In the lab, SnSe (Pnma) shows a band gap of 0.92 eV (single crystal, grown by chemical vapour transport). PBE0@PBE predicts that alpha-tin selenide (Pnma, No. 62) (+2.4% biaxial strain parallel to (100), zero out-of-plane strain) (remark: doubtful: the step to a band edge, which was taken from another method's bands, may not hold here) has a theoretical E_g of 1.81 eV.
DFT-LDA gives PtCo₂Ni (P3m1, No. 156) a total magnetic moment per atom of 1.07 μ_B/atom.
PET-OMAD-S (machine-learned potential) predicts that HfTi₃Si₂Ge₂ (Pm, No. 6) has a heat of formation of -0.76 eV/atom.
optB88-vdW gives SrVN2 (P4/nmm) (at 20 GPa) a D(E) averaged from about 0.2 eV below to about 0.2 eV above E_F of 0.660 states/eV per atom.
DFT (PBE) gives a two-dimensional crystal of germanium selenide (under an in-plane biaxial strain of +3%) a CBM depth below vacuum of 3.82 eV.
r2SCAN meta-GGA gives Bi₂RuFeO₆ (R3, No. 146) a total magnetic moment per atom of 0.49 μ_B/atom.
EAM (force field) gives FeCoPtPd (Pmmm) an average volume per atom of 13.0 Å³/atom.
DFT-LDA predicts that CoFePt2Ni4 (Pmmm) has a total magnetic moment per atom of 0.95 μ_B/atom.